{"compound": "silver gold aluminum oxide (AgAuAl2O4)", "space_group": "C2", "method": "r2SCAN+D3(BJ)", "Al-site bond length averaged over the 4 nearest neighbours [angstrom]": 1.775}
{"compound": "copper zinc aluminum selenide (CuZnAlSe3)", "space_group": "Cm", "method": "r2SCAN", "Al-site bond length averaged over the 4 nearest neighbours [angstrom]": 2.429}
{"compound": "aluminum tantalum carbide (Al2TaC2)", "space_group": "C2/c", "method": "r2SCAN", "Al-site bond length averaged over the 4 nearest neighbours [angstrom]": 2.132}
{"compound": "In3AlP2Sb2", "space_group": "Pm", "method": "r2SCAN", "Al-site bond length averaged over the 4 nearest neighbours [angstrom]": 2.560}
{"compound": "In2AlP2As", "space_group": "Cm", "method": "r2SCAN", "Al-site bond length averaged over the 4 nearest neighbours [angstrom]": 2.412}
{"compound": "Al2Ga2SSe5", "space_group": "Cm", "method": "rev-vdW-DF2", "Al-site bond length averaged over the 4 nearest neighbours [angstrom]": 2.450}
{"compound": "Ba-Au-Al-Tl compound Ba2Au6AlTl5", "space_group": "Pm", "method": "r2SCAN", "Al-site bond length averaged over the 4 nearest neighbours [angstrom]": 2.633}
{"compound": "Al2B2PAs3", "space_group": "Cm", "method": "r2SCAN", "Al-site bond length averaged over the 4 nearest neighbours [angstrom]": 2.375}